{"formula": "NiAl", "sg": "Pm-3m", "case": "dissolved Y, rich limits set by the pure elements or spontaneous vacancies, ignoring other compounds", "xc": "PBEsol on r²SCAN geometries", "remark": "the same calculation in r2SCAN missed its lab check", "Ni-rich equilibrium activation enthalpy of diffusion via V_Al, with its most stable site as the zero of energy [eV]": 2.45, "Q (V_Al mechanism, equilibrium, Al-rich, from the most stable site) [eV]": 3.57}
{"formula": "titanium trialuminide", "sg": "I4/mmm, #139", "case": "Y dissolved, rich limits set by the pure elements or spontaneous vacancies, ignoring other compounds", "xc": "RPBE on r²SCAN geometries", "remark": "the same calculation in r2SCAN missed its lab check", "Ti-rich equilibrium activation enthalpy of diffusion via V_Al, with its most stable site as the zero of energy [eV]": 2.76, "Q (V_Al mechanism, equilibrium, Al-rich, from the most stable site) [eV]": 5.17}
{"formula": "platinum dialuminide", "sg": "Fm-3m, #225", "case": "Ni dissolved, rich limits set by the pure elements or spontaneous vacancies, ignoring other compounds", "xc": "r²SCAN", "remark": "this method missed its lab check", "Pt-rich equilibrium activation enthalpy of diffusion via V_Al, with its most stable site as the zero of energy [eV]": 1.96, "Q (V_Al mechanism, equilibrium, Al-rich, from the most stable site) [eV]": 6.19}